DFT results

Compound & Space group & Case & Method & Remark & Magnetic moment [Bohr magnetons per atom] \\
\hline
As$_2$BaNiTi & - & (100) surface slab, about 12 Å thick, with Ta for the outermost Ti & HSE & - & 0.16 \\
CeCoSb$_2$ & P4/nmm, no. 129 & - & r2SCAN+SOC & doubtful & 0.15 \\
CuNi$_8$ & I4/mmm, no. 139 & - & SOGGA & - & 0.52 \\
Se$_2$V & P6$_3$/mmc, no. 194 & atomically thin sheet, 2 layers & r2SCAN+D3(BJ) & - & 0.35 \\
MoO$_4$Zr & Cmmm, no. 65 & - & HISS & - & 0.33 \\
Co$_2$Fe$_7$HfZr$_2$ & C2, no. 5 & - & GGA-PBEsol & - & 0.83 \\
F$_4$NiSr & Cmc2$_1$, no. 36 & - & r2SCAN+rVV10 & not the ground state & 0.33 \\
HfPdCu & - & (110) film, about 7 Å thick, with Mn for the outermost Cu & GGA-PBEsol & - & 0.80 \\
Ir$_2$Pt & - & (010) surface slab, about 12 Å thick, with Co for the outermost Ir & GGA-PBEsol & - & 0.35 \\
Cs$_2$I$_6$U & Fm$\bar{3}$m, no. 225 & - & GGA-PBEsol & - & 0.22 \\
Co$_3$FeGe (001) surface & Cmcm, no. 63 & 4.0 Å film & r2SCAN+rVV10 & - & 1.67 \\
Al$_5$Ni & - & (110) surface slab, about 8 Å thick, with Ti for the outermost Al & GGA-PBEsol & - & 0.14 \\